[HSE] BiTlO2 [P2/c, #13]: calculated minimum direct energy gap = 2.61 eV, density ρ = 7.85 g/cc
[r²SCAN with independent particles and HSE06's gap] W7Ba5Rb4O28 [P2, #3], gap: HSE06, wavelength: 589, thickness: 500: optical absorption coefficient α at 589 nm = 0.00 per μm
[r²SCAN] hexagonal Rb3Sb [P63/mmc]: mean atomic volume = 49 Å³/atom
[anisotropic Eliashberg theory in r²SCAN] SrAu2Si2 [I4/mmm]: anisotropic Migdal–Eliashberg critical temperature T_c calculated with r²SCAN = 0.8 K
[r²SCAN] RhScH3 [Cmcm, #63]: ΔE_f = -0.6 eV atom⁻¹
[PBEsol with the coupling to phonons] Rh3LuB2 [P6/mmm, #191]: γ = 8.47 mJ/(mol K²)
[r²SCAN+rVV10] KSb [P21/c]: electron density-of-states effective mass = 0.77 m_e, minimum directional electron effective mass = 0.39 m_e, electron effective mass in the heaviest direction = 0.71 m_e, vertical energy gap from the conduction band edge to the next band up = 0.60 eV, DOS effective mass m_d* for holes = 3.36 m_e, smallest principal effective mass of holes = 0.98 m_e
[PBEsol with the coupling to phonons] AlPt7 [Fm-3m, #225]: γ = 32.98 mJ/(mol K²)